Ta0.5Nb0.5Ge2 (P6222), random alloy by r2SCAN → formation energy -0.26 eV/atom
KTaS5 (P21/c), P dopant on a S site, Wyckoff position 4e at (0.45, 0.08, 0.05) by r²SCAN with HSE06 band edges → PL band width W(300 K) for electron capture by the 0 state 0.46 eV
Ni5O4(AsO4)2 (C2) by r²SCAN+U → average volume per atom 10.6 A^3/atom
CuPdSbS3 (P212121), Sb-on-Pd antisite defect, growth conditions giving the lowest defect formation energy by r²SCAN with HSE06 band edges (remark: further charges may be stable) → energy of formation for net charge +1 with the electron chemical potential at the VBM 0.34 eV, energy of formation for net charge 0 with the electron chemical potential at the VBM 1.18 eV, energy of formation for net charge -1 with the electron chemical potential at the VBM 1.96 eV
CdGaSbSe (R3m), F on Se's site by r²SCAN+rVV10 with HSE06 band edges → (-1/+1) charge transition level above the VBM 0.66 eV, (-1/+1) charge transition level below the CBM 0.31 eV
ErCoC2 (Amm2) by r2SCAN → formation energy -0.42 eV/atom
ZnTe (zinc telluride), N dopant on a Te site adjacent to H in an interstitial position by HSE06 → Eb (positive = bound) for N_Te′ + H_i^• ⇌ (N_Te–H_i)^× 2.30 eV
Sr0.75Ca0.25V4O9 (P4/n), configurationally random alloy by r²SCAN+U → average volume per atom 13.0 A^3/atom
DyCuPb(10-10) slab (P63mc), terminated by a half layer of Dy over CuPb by r2SCAN → workfunction 2.63 eV
LiRhGa2 (Fm-3m), (100) surface, ending in half a plane of Ga over LiRh by r2SCAN → workfunction 3.58 eV
Ga7BN8 (Cm), H in an interstitial position by DD-RSH-CAM → (-1/+1) charge transition level above the VBM 3.15 eV, (-1/+1) charge transition level below the CBM 0.69 eV
Cu2Zn0.25Mg0.75SiS4 (Pmn21), random alloy by HSE06 → energy of the lowest conduction band near the k-point (0, 0, 0.4) above the valence-band top 3.23 eV, energy of the lowest conduction band near the k-point (0, 0, 0.22) above the valence-band top 3.32 eV